Ag8Ga2Al (C2/m) | r2SCAN meta-GGA | Drude plasma frequency 7.01 eV | Fermi velocity v_F (rms) 10.7 ×10⁵ m/s | product of resistivity and mean free path 11.3 ×10⁻¹⁶ Ω m² | ω_p,min 6.70 eV | ω_p,max 7.39 eV | ρ_0λ along the best axis 10.7 ×10⁻¹⁶ Ω m²
Pr4C2Cl5 (Immm) | r2SCAN meta-GGA | total mag. moment w/o 4f contribution 0.00 μB per formula unit
LiZnAsS4 (I-4) | r2SCAN meta-GGA | m_e* (DOS) 1.2 m_0 | effective DOS N_c (T = 300 K) 3.2e+19 cm^-3 | gap to the next-higher conduction band 1.70 eV | m_h* 1.3 m_0 | hole DOS effective mass 2.0 m_0 | valence-band effective DOS at 300 K 7.1e+19 cm^-3
La4SiAsTe2 (P2/m) | r²SCAN+rVV10 | dip position in the reflection spectrum 630 nm | reflectivity at the bottom of the spectral dip 27 %
PdPtAg2 (R3m) | r2SCAN meta-GGA | CIELAB lightness L* 81 | CIELAB a* 2 | b* coordinate in CIELAB colour space 6 | metric chroma C*_ab 6
Ca3LaZn4 (P4/mmm) | r2SCAN meta-GGA | unscreened Drude plasma energy 4.23 eV | minimum principal-axis bare plasma energy ħω_p,min 3.17 eV | lowest plasmon energy ħω_pl 11.54 eV | plasmonic quality factor −ε_1/ε_2 at 633 nm 0.49 | fraction of incident sunlight absorbed by an opaque specimen 33 % | luminous transmittance of a 10 nm thick film 34 %
Mg2Ni3O8 (P63mc) | r²SCAN+U shifted to the HSE06 gap | real part of the refractive index at 589 nm with the electric field perpendicular to c 3.08 | RI at 589 nm (along c) 2.84
K2Fe2O(BO3)2 (P321) | r²SCAN+U | valence-band effective DOS at 300 K 6.6e+20 cm^-3 | energy separation to the next valence band of the same spin 0.00 eV | separation of the valence-band edges of the two spin channels 0.03 eV
CoRhAsO6 (P-31c) | r²SCAN+U | N(E_F) 0.044 per eV per atom
C7H14Cl2N4O2Zn (P-1) | r²SCAN+rVV10 | elastic constant C44 6.6 GPa | elastic constant C55 6.1 GPa | elastic constant C66 4.9 GPa | elastic constant C14 -0.4 GPa | elastic constant C15 -3.6 GPa | elastic constant C16 5.0 GPa
SrPd2GaAs (P4/nmm) | r2SCAN meta-GGA | volume per atom 19.8 Å³ per atom
MnNb4O12 (P1) | r²SCAN+U | Néel transition temperature 3.3 K | mean-field critical temperature 6.0 K | Weiss constant θ -6.5 K | magnon bandwidth 1.1 meV | maximum spin-wave velocity 0.66 km/s | min. magnon speed 0.23 km/s
ZrAgZnIn (Pmmm) | r2SCAN meta-GGA | elastic constant C44 50.4 GPa | elastic constant C55 73.7 GPa | elastic constant C66 65.5 GPa
Zr5Zn2Bi (I4/mcm) | r2SCAN meta-GGA | net spin moment 0.55 μ_B/atom
Ba2Si5N8 (Pmn21) | r2SCAN meta-GGA | electron effective mass 1.30 m_0
Tl3CuMn2Cl9 (C2/m) | r²SCAN+U | ΔE_f -1.28 eV atom⁻¹